DFT results

When H-phase Ti2CS is calculated with DFT (LDA), the TD-DFT reflectivity R at λ = 58.4 nm is 26.7 %, the TD-DFT reflectivity R at λ = 30.4 nm is 2.38 %, the inverse absorption coefficient α⁻¹ at 58.4 nm from time-dependent density functional theory is 8.8 nm and the inverse absorption coefficient α⁻¹ at 30.4 nm from time-dependent density functional theory is 7.8 nm.
We ran DFT (PBE) on Sr3Pt (I4/mcm) and found that its density ρ is 5.30 g cm⁻³, its energy relative to competing phases is 273 meV/atom, its energy of cohesion is 2.85 eV/atom and its N(E_F) is 0.95 per eV per atom.
We ran DFT (r2SCAN) on hexagonal LaNi4Be (No. 187) and found that its magnetic moment is 0.00 μ_B/atom.
We ran DFT (r2SCAN) on ErScWO6 (P312) and found that its formation energy from the elements is -3.25 eV/atom.
When tetragonal Ho2Ag4InAl (No. 123) is calculated with DFT (r2SCAN), the density ρ is 9.38 g cm⁻³, the energy relative to competing phases is 4 meV/atom and the N(E_F) is 0.33 per eV per atom.
We ran DFT (r2SCAN) on BaTiCuAs2 (I-4m2) and found that its spin polarization of the current (negative for minority spin) is 43 %, its minimum plasma energy ħω_p over all directions is 1.53 eV, its maximum plasma frequency over all directions is 2.43 eV, its ρλ product is 29.1 10⁻¹⁶ Ω m², its ρ_0λ along the optimal transport axis is 23.3 10⁻¹⁶ Ω m² and its ρλ along the worst axis is 58.2 10⁻¹⁶ Ω m².
When tetragonal LuSc5Rh4 (No. 123) is calculated with DFT (PBEsol), the average volume per atom is 18.0 Å^3/atom.
When rhombohedral Sb3O3(BO3) (No. 146) is calculated with hybrid DFT (HSE06), the theoretical direct gap E_g^dir is 4.65 eV.
When orthorhombic Na2AgBi (No. 63) is calculated with r2SCAN+rVV10, the theoretical energy band gap is 0.69 eV.
When Ag3Ta3O6(BO3)2 (P-62m) is calculated with DFT (r2SCAN), the formation energy from the elements is -2.28 eV/atom.
When trigonal MgSbAsO6 (No. 149) is calculated with hybrid DFT (HSE06), the theoretical energy band gap is 4.77 eV.
When monoclinic Ga2TeS2 (No. 9) is calculated with r2SCAN+rVV10, the formation energy from the elements is -0.63 eV/atom.